Calculated properties

Ir1 Sr2 Zn1 [R3m], substitutional lanthanum impurity at the strontium site (La_{Sr}) (site 1 of 2), 1 of 14 replaced
functional: BLYP
remark: doubtful: it includes the strain energy of another functional's geometry
substitution energy: -0.2 eV

Ag1 Co1 Ti4 [P4/mmm]
functional: HSE06
net spin moment: 0.1 μB per atom

Ag2 Cu7 [P-31m]
functional: r²SCAN+D3(BJ)-ATM
density of states within about 0.2 eV of the Fermi energy: 0.270 states/eV per atom

SrNi3Ge2 [P63/mmc]
functional: HSE06
remark: doubtful: it includes the strain energy of another functional's geometry
heat of formation: -0.5 eV per atom

Mg3Zn2In [P4/mmm], (110) surface, 6.9 Å film
functional: PBEsol
remark: doubtful: the cells may differ in a second way, such as a distortion that only some of them made, so their differences needn't come from the stated change
WF: 4.0 eV

Al2 Ga4 P1 Sb5 [R3]
functional: revPBE0
calculated E_gap: 1.4 eV

orthorhombic dibarium silicate [Pnma], substitutional iron impurity at the silicon site (Fe_{Si}), 1 of 4 replaced
functional: PBEsol+U
net spin magnetic moment per cell: 4 μB
highest spin magnetic moment among all atomic sites: 3.345 μB

LiMgH3 [R-3]
functional: WC
conduction-band effective mass: 0.50 mₑ

Ag1 Bi2 O6 Pt1 [R3], neutral oxygen vacancy (V_{O}) (4-fold site), 30-atom supercell
functional: LDA
density of states within about 0.4 eV of the Fermi energy: 0.344 states/eV per atom

B3 Cs1 H3 [Fm-3m], neutral interstitial cesium (Cs_{i}), 28-atom supercell, referenced to the pure elements
functional: PBEsol
formation energy: 3.8 eV

Cs2 Pd1 Sb2 [Cmcm]
functional: HSE06
cell parameter a: 7.756 Å
b lattice parameter: 15.18 Å
lattice constant c: 6.872 Å
density ρ: 5.056 g/cm^3
average nearest-neighbour interatomic distance: 3.084 Å
shortest interatomic distance: 2.670 Å

Ba2 La1 O6 Ru1 [R-3], substitutional lithium impurity at the ruthenium site (Li_{Ru}), 1 of 4 replaced
functional: PBEsol
remark: not the ground state; doubtful: the moment doesn't fit the electron count, so bands are partly filled on this k-mesh
net spin magnetic moment per cell: 8.896 μB
highest spin magnetic moment among all atomic sites: 1.247 μB

Co1 F16 Mg4 Ni1 Zn2 [P-1]
functional: LDA
remark: doubtful: it includes the strain energy of another functional's geometry
heat of formation: -2.9 eV per atom

Zr3CN [Imm2]
functional: PET-OMat-S (machine-learned potential)
Voigt–Reuss–Hill shear modulus: 106.4 GPa
modulus of elasticity (Hill average): 262.5 GPa
mixing energy relative to Zr3N2 and Zr3C2 in the Immm structure: -25.01 meV atom⁻¹
polycrystalline Poisson's ratio ν (Hill average): 0.233
isotropic aggregate VP: 6.841 km/s
transverse sound velocity vt of the polycrystalline aggregate: 4.036 km/s

CaTa2O6 [C2/m]
functional: TM
calculated lowest direct bandgap: 4.393 eV

Mg2InRu3Co6C3 [C2/m]
functional: PBEsol
density of states within about 0.4 eV of the Fermi energy: 0.958 states/eV per atom
spin polarisation in the vicinity of the Fermi level: -33.95 %
highest Gamma-point phonon wavenumber of the calculated cell: 765.5 cm⁻¹
highest spin magnetic moment among all atomic sites: 0.715 μB
mixing energy relative to MgRuCo2C and InRuCo2C in the P4/mmm structure: -4.767 meV atom⁻¹

Ba2 Pt1 Si1 [Amm2]
functional: PBEsol
density of states within about 0.4 eV of the Fermi energy: 0.640 states/eV per atom

CoNiZn2 [Fm-3m], Fe substituting for Ni, 1 in 8
functional: r2SCAN
density of states within about 0.4 eV of the Fermi energy: 0.608 states/eV per atom
spin polarisation in the vicinity of the Fermi level: -31.40 %
net spin magnetic moment per cell: 12.71 μB
highest spin magnetic moment among all atomic sites: 2.871 μB

Li2TeI6, neutral Te vacancy in a sheet, 63-atom cell
functional: r2SCAN
E_vac − E_VBM: 6.0 eV

ordered K0.5Na0.5CuTe [P-3m1]
functional: HISS
calculated maximum gap around the Fermi energy: 2.021 eV
calculated E_LUMO − E_HOMO: 2.021 eV

Mg6 Sn3 Sr2 [P31m], neutral tin antisite on the magnesium site (Sn_{Mg}) (10-fold site), 33-atom supercell
functional: PBEsol
density of states within about 0.4 eV of the Fermi energy: 0.318 states/eV per atom

SiO2 [P6322]
functional: WC
remark: doubtful: it includes the strain energy of another functional's geometry
heat of formation: -2.9 eV per atom
expt.: SiO2 (alpha, P3121): formation enthalpy = -3.1471 eV/atom (298 K)

I1 In1 Te1 [C2/m], neutral indium vacancy (V_{In}), 36-atom supercell
functional: r²SCAN+D3(BJ)-ATM
net spin magnetic moment per cell: 1 μB
highest spin magnetic moment among all atomic sites: 0.387 μB

C1 Hf2 N1 [P4/nmm]
functional: r2SCAN
cell parameter a: 3.237 Å
lattice constant c: 9.210 Å
density ρ: 13.18 g/cm^3
average nearest-neighbour interatomic distance: 2.249 Å
shortest interatomic distance: 2.207 Å

B2 Fe3 Zr1 [P6/mmm], substitutional copper impurity at the iron site (Cu_{Fe}), 1 of 18 replaced
functional: PBEsol
density of states within about 0.4 eV of the Fermi energy: 0.822 states/eV per atom
spin polarisation in the vicinity of the Fermi level: -31.54 %
net spin magnetic moment per cell: 11.12 μB
highest spin magnetic moment among all atomic sites: 0.945 μB

Nb3Ni2 [I4/mmm], neutral Nb vacancy (14-fold site), 25-atom cell, Nb-rich
functional: MACE-MPA-0 (machine-learned potential)
formation energy: 2.6 eV

CaRh3GaGe [P-6m2], Cu substituting for Ga, 1 in 6
functional: PBEsol
density of states within about 0.4 eV of the Fermi energy: 0.544 states/eV per atom

Co1 H6 K2 Mg1 (11-20) surface [P-3m1], d_slab = 5.7 Å
functional: HSE06
remark: doubtful: it includes the strain energy of another functional's geometry
specific surface energy: 0.2 J/m^2

Al1 In3 N7 Sc3 [R3m], substitutional yttrium impurity at the scandium site (Y_{Sc}) (site 1 of 3), 1 of 9 replaced
functional: HSE06
remark: doubtful: it includes the strain energy of another functional's geometry
substitution energy: 0.9 eV

Hf5 Pt3 [I4/mcm]
functional: r2SCAN
cell parameter a: 6.786 Å
lattice constant c: 13.68 Å

cesium dibromoiodate(I) [R-3m]
functional: vdW-DF3-opt1
elastic stiffness coefficient c13: 4.94 GPa
elastic stiffness coefficient c33: 38.65 GPa
elastic stiffness coefficient c44: 5.82 GPa
polycrystalline Poisson's ratio ν (Hill average): 0.287
isotropic aggregate VP: 2.273 km/s
transverse sound velocity vt of the polycrystalline aggregate: 1.243 km/s

ordered Fe3Ge0.5Si0.5 [P4/mmm], neutral carbon at an interstitial site (C_{i}), 32-atom supercell, referenced to the pure elements
functional: PET-OMat-S (machine-learned potential)
formation energy: 0.5 eV